Q: What does PBEsol ΔSCF on r2SCAN+rVV10 geometries give for an N atom (bonded to 2 C and Sn; one of 2 alike) of intact adsorbed Sn(NMe2)4 on clean Ru(0001) (coverage = 0.99/nm2) (remark: not checked against measurements; partly dissociated, with a bond stretched by over 18%; at best metastable, as a reacted form is lower)?
A: The N 1s core-level shift (CLS) from N bonded to 2 C and one Sn in the isolated Sn(NMe2)4 molecule, aligned to the vacuum level by adding the adsorbate-free slab's work function is -0.93 eV.

Task: estimate the r2SCAN ΔSCF on r2SCAN+rVV10 geometries result for an N atom (in Cl2H2HfN; bonded to 2 H and Hf; accepting an H bond from O) of the adsorbed product of the step O-HfCl3* + NH3 → O-HfCl2(NH2)* + HCl (earlier: HfCl4 binds at O-H and loses Cl as HCl) on (101) face of alpha-cristobalite SiO2 carrying 4.9 hydroxyls per square nanometre as single silanols (coverage = 0.61/nm2) (remark: not checked against measurements; the product may have lower forms).
Answer: EB(N 1s) − EB(N 1s of N bonded to 3 H in gas-phase NH3) -1.62 eV, initial-state component of the N 1s binding energy shift with respect to N coordinated by 3 H atoms in gaseous NH3 0.61 eV and N 1s final-state shift (screening part only) vs. N bonded to 3 H in NH3(g) -2.23 eV

Q: What does HSE06 ΔSCF give for an N atom (bonded to 3 Si at 1.67 to 1.78 Å; 2.8 Å from the defect's centre; 6.5 Å into the amorphous Si3N4 from the interface) at an N vacancy (charge +1; 4.6 Å into the amorphous Si3N4 from the interface) in a stack of SiO2 on Si3N4 (remark: atoms' shifts narrowly missed their lab check; one small model of the interface)?
A: The ΔBE(N 1s) vs. the interior mean of defect-free amorphous Si3N4 is -0.78 eV.

Q: What does HSE06 ΔSCF on r2SCAN+rVV10 geometries give for an N atom (bonded to 2 H and C, and to Hf of the surface; donating an H bond to O) of intact adsorbed aniline on hydroxylated m-HfO2(-111) with terminal and bridging OH coverages of 2.3 and 2.3 nm⁻² (coverage = 0.76/nm2) (remark: not checked against measurements)?
A: The shift in nitrogen 1s binding energy from that of nitrogen bonded to 2 H and C in gaseous aniline is -0.40 eV.

Task: estimate the r2SCAN ΔSCF on r2SCAN+rVV10 geometries result for an N atom (in C4H12NSi; bonded to 2 C and Si) of the adsorbed product of the step Si-H* + SiH2(NEt2)2 → Si-SiH2(NEt2)* + HNEt2 on Si(100)-(2×1), with one H on each dimer atom (coverage 0.85 per nm²) (remark: not checked against measurements; the product may have lower forms).
Answer: core-level N 1s binding-energy shift (relative to N bonded to 2 C and Si in gaseous SiH2(NEt2)2) -0.72 eV, initial-state part of the N 1s shift (relative to N bonded to 2 C and Si in gaseous SiH2(NEt2)2) 0.67 eV and final-state (screening) part of the N 1s shift (relative to N bonded to 2 C and Si in gaseous SiH2(NEt2)2) -1.39 eV

Q: What does r2SCAN ΔSCF give for Sn on Ga's site in wurtzite GaN (space group P63mc) (charge +1, atom: N with 3 Ga at 1.97 Å and 1 Sn at 2.05 Å, 2.1 Å from the defect) (remark: such values missed their lab check)?
A: The N 1s core-level binding energy shift from the defect-free crystal is 0.74 eV, the N 1s initial-state CLS vs. defect-free bulk is 0.83 eV and the core-hole screening component of the nitrogen 1s XPS chemical shift vs. the defect-free crystal is -0.09 eV.

Task: estimate the r2SCAN ΔSCF on r2SCAN+rVV10 geometries result for an N atom (in C6H18HfN3; bonded to 2 C and Hf) of the adsorbed product of the step Hf(NMe2)4 → Hf(NMe2)3* + NMe2* on clean Mo(110) (coverage = 0.89/nm2) (remark: not checked against measurements; the product may have lower forms; the hole is probably overscreened in this small cell; a charge-transfer final state, so the main line may lie higher).
Answer: N 1s CLS (reference: N bonded to 2 C and Hf in gaseous Hf(NMe2)4, adsorbate-free surface WF added) -0.12 eV and final-state (screening) part of the N 1s shift (relative to N bonded to 2 C and Hf in gaseous Hf(NMe2)4, after adding the adsorbate-free surface's work function) -1.72 eV

Task: estimate the RPBE ΔSCF on r2SCAN+rVV10 geometries result for an N atom (bonded to N, and to Ru of the surface) of intact adsorbed N2O on clean (110)-oriented RuAl surface (coverage = 1.00/nm2) (remark: not checked against measurements; at best metastable, as a reacted form is lower).
Answer: ΔBE(N 1s) relative to N-bonded N in N2O gas, after adding the adsorbate-free surface work function Φ -6.06 eV

Q: What does PBEsol ΔSCF on r2SCAN+rVV10 geometries give for an N atom (in C6H18N3Sn; bonded to 2 C and Sn; accepting an H bond from N; one of 3 alike) of the adsorbed product of the step N-H* + Sn(NMe2)4 → N-Sn(NMe2)3* + HNMe2 on β-Si3N4(0001) with 6.0 NH2 and 6.0 NH per nm² (coverage 0.67 per nm²) (remark: not checked against measurements; the product may have lower forms)?
A: The nitrogen 1s binding energy minus that of nitrogen bonded to 2 carbon atoms and one tin atom in gaseous Sn(NMe2)4 is -1.01 eV.

Q: What does RPBE ΔSCF on r2SCAN+rVV10 geometries give for an N atom (bonded to 2 C and Zr, and to Ti of the surface; N-C 1.46 to 1.47 Å, N-Zr 2.33 Å, N-surface Ti 2.26 Å; one of 2 alike) of intact adsorbed ZrCp(NMe2)3 on clean (100)-oriented TiN surface (coverage = 0.86/nm2) (remark: not checked against measurements; the hole is probably overscreened in this small cell)?
A: The N 1s binding energy shift relative to N bonded to 2 C and Zr in gas-phase CpZr(NMe2)3, with the work function of the adsorbate-free surface added is -1.24 eV.

Q: What does PBEsol ΔSCF on r2SCAN geometries give for the F-N pair (F_O–N_O) in ZnO (charge 0, atom: N with 4 Zn at 1.88 to 1.94 Å, part of the defect) (remark: such values missed their lab check)?
A: The ΔEB(N 1s) relative to N_O (q = -1) is 0.55 eV.

Task: estimate the HSE06 ΔSCF on r2SCAN geometries result for the C-N pair (C_i–N_i) in 4H-SiC (space group No. 186) (4H polytype, charge +1, on the Si site with 4 C at 1.89 to 1.90 Å and the C site with 4 Si at 1.88 to 1.90 Å, atom: N with 1 C at 1.43 Å and 3 Si at 1.82 to 1.89 Å, part of the defect) (remark: such values missed their lab check).
Answer: ΔEB(N 1s) relative to N_C (q = +1) 0.08 eV

Task: estimate the HSE06 ΔSCF on r2SCAN+rVV10 geometries result for an N atom (in C9H17N2Zr; bonded to 2 C and Zr, and to Zn of the surface; one of 2 alike) of reacted ZrCp(NMe2)3 (split into C9H17N2Zr (on O and Zn) and C2H6N (on Ga)) on bare a-InGaZnO4 (coverage = 0.86/nm2) (remark: not checked against measurements; one small patch, and a learned potential made the glass; other products may be lower).
Answer: N 1s binding energy shift with respect to N bound to 2 C and one Zr in gas-phase CpZr(NMe2)3 1.88 eV

Task: estimate the r2SCAN ΔSCF on r2SCAN+rVV10 geometries result for an N atom (bonded to 2 C, and to Cu of the surface) of intact adsorbed imidazole on clean Cu(111) (coverage = 1.14/nm2) (remark: not checked against measurements; the hole is probably overscreened in this small cell).
Answer: core-level N 1s binding-energy shift (relative to N bonded to 2 C in gaseous imidazole, after adding the adsorbate-free surface's work function) 0.23 eV and final-state (screening) part of the N 1s shift (relative to N bonded to 2 C in gaseous imidazole, after adding the adsorbate-free surface's work function) -2.70 eV

Task: estimate the PBEsol ΔSCF on r2SCAN geometries result for an N atom (bonded to 1 C at 1.34 Å and 4 Ti at 2.06 to 2.20 Å; bonded to the added C; in the electrode's outer plane) at C on O's site (0.8 Å outside the electrode's outer plane) in a stack of TiN(001)/m-ZrO2(010)/TiN(001) stack with 5.5 extra O atoms per nm² (remark: atoms' shifts narrowly missed their lab check; one small model of the interface; includes a wider rearrangement of the stack; atoms move off their sites).
Answer: ΔBE (N 1s, same atom, with defect minus without) 1.17 eV, N 1s core-level shift in the initial-state approximation, with respect to the same atom in the absence of the defect 0.88 eV and final-state term of ΔEB(N 1s) relative to the same atom in the defect-free model 0.29 eV

Q: What does PBEsol ΔSCF on r2SCAN+rVV10 geometries give for an N atom (bonded to 2 C and Ti; one of 2 alike) of intact adsorbed Ti(NMe2)4 on Ir(111) with a quarter monolayer of O adsorbed at fcc hollows in a (2×2) pattern (coverage = 0.98/nm2) (remark: not checked against measurements; partly dissociated, with a bond stretched by over 18%)?
A: The XPS chemical shift of N 1s relative to nitrogen bonded to 2 C and Ti in gaseous tetrakis(dimethylamido)titanium, corrected by adding the adsorbate-free substrate's work function is 0.39 eV.

Q: What does LAK ΔSCF on r2SCAN geometries give for an N atom (bonded to 6 Ti at 2.08 to 2.16 Å; 3.0 Å from the defect's centre; 2.2 Å into the electrode from the electrode's outer plane) at an N vacancy (4.3 Å into the electrode from the electrode's outer plane) in a stack of amorphous HfO2 layer between (001)-oriented TiN electrodes with an additional 5.2 oxygen atoms per square nanometre (remark: atoms' shifts narrowly missed their lab check; one small model of the interface; the stack has a lower, rebuilt form; includes a wider rearrangement of the stack)?
A: The ΔBE (N 1s, same atom, with defect minus without) is 0.45 eV.

Task: estimate the RPBE ΔSCF on r2SCAN+rVV10 geometries result for an N atom (in C2H6N; bonded to 2 C, and to 2 Pd of the surface) of the adsorbed product of the step SiMe3(NMe2) → SiMe3* + NMe2* on clean Pd(111) (coverage = 0.95/nm2) (remark: not checked against measurements; the product may have lower forms).
Answer: N 1s BE shift from N attached to 2 C and one Si in TMSDMA vapor, after addition of the adsorbate-free substrate's work function -0.61 eV

Q: What does r2SCAN ΔSCF on r2SCAN+rVV10 geometries give for an N atom (in C9H24HfN3; bonded to 2 C and Hf; one of 3 alike) of the adsorbed product of the step O-H* + Hf(NEtMe)4 → O-Hf(NEtMe)3* + HNEtMe on hydroxylated α-Al2O3(0001), with 15.3 bridging OH per nm² (coverage 0.73 per nm²) (remark: not checked against measurements; the product may have lower forms)?
A: The ΔBE(N 1s) relative to N bonded to 2 C and 1 Hf in Hf(NEtMe)4(g) is -1.54 eV, the initial-state contribution to the N 1s core-level shift relative to N bonded to 2 C and Hf in gas-phase Hf(NEtMe)4 is -0.89 eV and the N 1s final-state shift vs. N bonded to 2 C and Hf in TEMAHf vapor is -0.65 eV.

Q: What does HSE06 ΔSCF give for an N atom (bonded to 2 Si at 1.75 to 1.78 Å and 1 Ga at 1.98 Å; 2.7 Å from the defect's centre; 1.3 Å into the amorphous Si3N4 from the interface at the Ga face (0001) of GaN) at an N vacancy (charge -1; 1.5 Å into the amorphous Si3N4 from the interface at the Ga face (0001) of GaN) in a stack of Si3N4/GaN stack with interfaces on the polar GaN faces (remark: atoms' shifts narrowly missed their lab check; one small model of the interface; a bond of the stack has broken; includes this model's interface dipole)?
A: The N 1s CLS vs. the mean BE in the defect-free GaN interior is -0.75 eV.

Q: What does PBEsol ΔSCF on r2SCAN+rVV10 geometries give for an N atom (bonded to 2 C and Hf, and to Rh of the surface; one of 3 alike) of intact adsorbed Hf(NMe2)4 on clean Rh(111) (coverage = 1.01/nm2) (remark: not checked against measurements)?
A: The N 1s CLS (reference: N bonded to 2 C and Hf in gaseous Hf(NMe2)4, adsorbate-free surface WF added) is 0.85 eV.

Task: estimate the PBEsol ΔSCF on r2SCAN+rVV10 geometries result for an N atom (bonded to 2 C and Hf, and to Si of the surface; one of 3 alike) of intact adsorbed HfCp(NMe2)3 on (111)-oriented CoSi2 with a bare surface ending in the atomic planes Si, Co, Si (coverage = 0.91/nm2) (remark: not checked against measurements).
Answer: chemical shift ΔEb of the N 1s core level, vacuum-referenced by adding the adsorbate-free surface's work function, relative to N bound to 2 C and Hf in an isolated HfCp(NMe2)3 molecule 1.56 eV

Task: estimate the r2SCAN ΔSCF on HSE06 geometries result for an N atom (bonded to 1 H at 1.02 Å and 3 Si at 1.79 to 1.88 Å; bonded to the added H; 2.0 Å into the amorphous Si3N4 from the interface) at interstitial H (charge +1; 1.5 Å into the amorphous Si3N4 from the interface) in a stack of Si3N4 layer on the (001) surface of silicon (remark: atoms' shifts narrowly missed their lab check; one small model of the interface).
Answer: ΔBE (N 1s, same atom, with defect minus without) 2.83 eV

Q: What does r2SCAN ΔSCF give for the C-H pair (C_B–H_i) in zinc-blende BN (charge 0, atom: N with 1 H at 1.27 Å and 3 B at 1.47 Å, 1.3 Å from the defect) (remark: such values missed their lab check)?
A: The N 1s core-level binding energy shift from the defect-free crystal is -2.26 eV, the N 1s initial-state CLS vs. defect-free bulk is -2.35 eV and the core-hole screening component of the nitrogen 1s XPS chemical shift vs. the defect-free crystal is 0.09 eV.